Formula  Space group  Method  Remark  Bulk over shear modulus  Longitudinal sound speed [km/s]  Transverse sound speed [km/s]  Mean sound speed [km/s]  Debye temperature [K]  Minimum lattice thermal conductivity [W/(m K)]
monoclinic Cr3Sn2Se8  C2/m, no. 12  DFT (r2SCAN)  metallic, and in good metals electrons carry most of the heat  1.44  3.84  2.31  2.55  265  0.57
tetragonal CrMn2SnN  P4/mmm, no. 123  DFT (r2SCAN)  metallic, and in good metals electrons carry most of the heat  1.58  5.08  2.98  3.30  409  1.1
Co3NbO8  Cc  r2SCAN+U  -  2.04  6.65  3.62  4.04  551  1.6
tetragonal TaPd5Zn4  P4/mmm, no. 123  DFT (r2SCAN)  metallic, and in good metals electrons carry most of the heat  2.60  4.81  2.42  2.72  333  0.91